{"formula": "In3Ga2AlN6", "sg": "P2", "case": "P-on-N substitution (P_{N}) (next to 2 Ga and 2 In), 1 in 12", "xc": "DFT (PBEsol)", "remark": "doubtful: it relaxed to a cell whose proportions differ from the given one's by over 8%", "substitution energy [eV]": 1.50}
{"formula": "In3Te4", "sg": "R-3m", "case": "Co-on-In substitution (Co_{In}) (site 1 of 2), 1 in 12", "xc": "HSE06 hybrid DFT", "remark": "doubtful: it includes the strain energy of another functional's geometry", "substitution energy [eV]": 1.37}
{"formula": "fergusonite LaNbO4", "sg": "C2/c", "case": "Fe-on-Nb substitution (Fe_{Nb}), 1 in 4", "xc": "HSE06 hybrid DFT", "remark": "doubtful: the cells may differ in a second way, such as a distortion that only some of them made, so their differences needn't come from the stated change", "substitution energy [eV]": 7.89}
{"formula": "K3Ta2PbO9", "sg": "P-3m1", "case": "Ba-on-K substitution (Ba_{K}) (site 1 of 2), 1 in 6", "xc": "HSE06 hybrid DFT", "substitution energy [eV]": -5.55}
{"formula": "Ta2NbWS8", "sg": "P3m1", "case": "Cl substituting for S (site 4 of 8), 1 in 32", "xc": "r2SCAN+SOC", "remark": "doubtful: it includes the strain energy of another functional's geometry", "substitution energy [eV]": -0.77}
{"formula": "BaCuZnAl", "sg": "R3m", "case": "Cd-on-Al substitution (Cd_{Al}), 1 in 8", "xc": "r2SCAN meta-GGA", "substitution energy [eV]": 0.40}
{"formula": "TaWMoP3", "sg": "R3", "case": "Zr-on-Ta substitution (Zr_{Ta}), 1 in 4", "xc": "DFT (PBEsol)", "substitution energy [eV]": -0.56}
{"formula": "K2SCl6", "sg": "Fm-3m", "case": "Se-on-Cl substitution (Se_{Cl}), 1 in 24", "xc": "r2SCAN meta-GGA", "substitution energy [eV]": 2.15}